Computed values

| Compound | System | Theory | Remark | Result |
|---|---|---|---|---|
| amorphous InGaZnO4 (cooled at 270 K/ps) | O atom (bonded to 2 Ga and 2 Zn; 3.70 Å from the defect) at an O vacancy holding one H (charge +1; as H on metal; the missing O was bonded to 2 In, 1 Ga and 1 Zn; nearest metals Ga at 1.8 Å, Zn at 2.2 Å, In at 2.6 Å, In at 2.8 Å and Ga at 3.3 Å) | LAK on r2SCAN geometries | such values missed their lab check; a learned potential made the glass | oxygen-17 quadrupolar coupling C_Q 2.48 MHz |
| amorphous oxide with a metal composition of In:Ga:Zn = 2:2:1 | O atom (bonded to 1 In and 2 Ga at 1.83 to 2.11 Å), quenched, defect-free, sample ID 7 | DFT-r2SCAN | such values missed their lab check; a learned potential made the glass | oxygen-17 quadrupolar coupling C_Q 5.92 MHz; EFG asymmetry parameter η 0.18 |
| amorphous In-Ga-Zn oxide (In:Ga:Zn = 1:2:1) | O atom (bonded to 3 In and 1 Ga; 3.17 Å from the defect) at interstitial H (charge -1; as H on metal; nearest metals Zn at 1.7 Å, In at 2.0 Å, In at 2.6 Å, Zn at 3.0 Å and Ga at 3.1 Å) | DFT-r2SCAN | such values missed their lab check; a learned potential made the glass; usually not the lowest form at this charge | oxygen-17 quadrupolar coupling C_Q 2.07 MHz; EFG asymmetry parameter η 0.26 |
| amorphous In-Ga-Zn oxide (In:Ga:Zn = 2:1:3) | O atom (bonded to 2 In and 2 Zn; to 1 In and 3 Zn without the defect; 3.04 Å from the defect) at an O vacancy holding one H (charge +1; as H on metal; the missing O was bonded to 1 In and 2 Zn; nearest metals Zn at 2.0 Å, Zn at 2.2 Å, In at 2.5 Å, Zn at 3.0 Å and In at 3.1 Å) | LAK on r2SCAN geometries | such values missed their lab check; a learned potential made the glass | oxygen-17 quadrupolar coupling C_Q -1.59 MHz |
| amorphous In-Ga mixed oxide with a molar In-to-Ga ratio of 1:1 | O atom (bonded to 1 In and 2 Ga at 1.86 to 2.17 Å), quenched, defect-free, sample ID 4 | HSE06 on r2SCAN geometries | such values missed their lab check; a learned potential made the glass | oxygen-17 quadrupolar coupling C_Q 4.22 MHz |
| amorphous oxide with a metal composition of In:Ga:Zn = 1:4:1 | O atom (bonded to 1 In and 2 Ga at 1.84 to 2.21 Å), quenched, defect-free, sample ID 1 | r2SCAN with semicore states | such values missed their lab check; a learned potential made the glass | oxygen-17 quadrupolar coupling C_Q 5.84 MHz |
| non-crystalline Ga2O3 | O atom (bonded to 3 Ga; to 4 Ga without the defect; 1.92 Å from the defect) at an O vacancy (charge 0; the missing O was bonded to 3 Ga; nearest metals Ga at 1.2 Å, Ga at 1.9 Å, Ga at 2.5 Å, Ga at 3.3 Å and Ga at 3.4 Å) | DFT-r2SCAN | such values missed their lab check; a learned potential made the glass; includes a lasting rearrangement of the glass | oxygen-17 quadrupolar coupling C_Q 5.36 MHz; EFG asymmetry parameter η 0.47 |
| amorphous In-Zn oxide (In:Zn = 1:1) | O atom (bonded to 2 In and 2 Zn; 2.70 Å from the defect) (the higher in coupling of 2 such) at an O vacancy holding one H (charge -1; as H on metal; the missing O was bonded to 3 In and 1 Zn; nearest metals In at 1.7 Å, In at 2.3 Å, In at 2.5 Å, In at 2.5 Å and Zn at 3.5 Å) | DFT-r2SCAN | such values missed their lab check; a learned potential made the glass; it may ionize in a larger cell; metals trap two of the electrons, and in HSE06 such forms are almost never as stable as charge +1 | oxygen-17 quadrupolar coupling C_Q -1.66 MHz; EFG asymmetry parameter η 0.58 |
| amorphous oxide with a metal composition of In:Ga:Zn = 2:1:2 | O atom (bonded to 1 In, 1 Ga and 1 Zn; 3.68 Å from the defect) at an O vacancy (charge +2; the missing O was bonded to 2 In, 1 Ga and 1 Zn; nearest metals Zn at 2.0 Å, Ga at 2.4 Å, In at 2.4 Å, In at 2.4 Å and Zn at 3.2 Å) | LAK on r2SCAN geometries | such values missed their lab check; a learned potential made the glass; includes a lasting rearrangement of the glass | oxygen-17 quadrupolar coupling C_Q 2.58 MHz |
| amorphous oxide with a metal composition of In:Ga:Zn = 1:3:6 | O atom (bonded to 1 Ga and 3 Zn; 3.18 Å from the defect) at an O vacancy (charge 0; the missing O was bonded to 1 Ga and 2 Zn; nearest metals Zn at 1.6 Å, Ga at 1.6 Å, Zn at 2.2 Å, Zn at 2.6 Å and Ga at 3.3 Å) | DFT-r2SCAN | such values missed their lab check; a learned potential made the glass | oxygen-17 quadrupolar coupling C_Q -2.04 MHz; EFG asymmetry parameter η 0.29 |
| amorphous oxide with a metal composition of In:Ga:Zn = 1:1:2 | O atom (bonded to 1 Ga and 3 Zn; 2.99 Å from the defect) at an O vacancy holding one H (charge +1; as H on metal; the missing O was bonded to 1 In, 1 Ga and 2 Zn; nearest metals Zn at 2.0 Å, Zn at 2.0 Å, In at 2.2 Å, Ga at 2.5 Å and Zn at 3.4 Å) | LAK on r2SCAN geometries | such values missed their lab check; a learned potential made the glass | oxygen-17 quadrupolar coupling C_Q 3.15 MHz |
| amorphous In-Zn mixed oxide with a molar In-to-Zn ratio of 1:3 | O atom (bonded to 3 In and 1 Zn; 3.45 Å from the defect) at an O vacancy (charge 0; the missing O was bonded to 2 In and 2 Zn; nearest metals Zn at 1.5 Å, In at 1.9 Å, In at 2.4 Å, Zn at 2.6 Å and Zn at 3.0 Å) | DFT-r2SCAN | such values missed their lab check; a learned potential made the glass; it may ionize in a larger cell; includes a lasting rearrangement of the glass | oxygen-17 quadrupolar coupling C_Q 1.74 MHz; EFG asymmetry parameter η 0.70 |